DFT results

At the r²SCAN with HSE06 band edges level, F on O's site in K2Si2O5 (space group Cc) (site 4a at 0.4 0.08 0.22, in the growth that favours it most) shows a formation energy with Fermi level in mid gap of -0.09 eV.

At the r²SCAN with HSE06 band edges level, a Sr-site vacancy (V_Sr) in monoclinic strontium thiocyanate (space group C2/c, No. 15) (μi fixed by the host's decomposition phases) (remark: further charges may be stable) shows a formation energy with Fermi level in mid gap of 1.34 eV.

At the r²SCAN+rVV10 with HSE06 band edges level, Sr on Ag's site in BaAgAs (space group P63/mmc) (in the growth that favours it most) shows a formation energy with Fermi level in mid gap of 1.54 eV.

At the r²SCAN with HSE06 band edges level, O vacancy in inverse spinel Zn2SnO4 (space group Imma) (site 8h at 0 0.02 0.23, in the growth that favours it most) (remark: further charges may be stable) shows a formation energy with Fermi level in mid gap of 0.24 eV.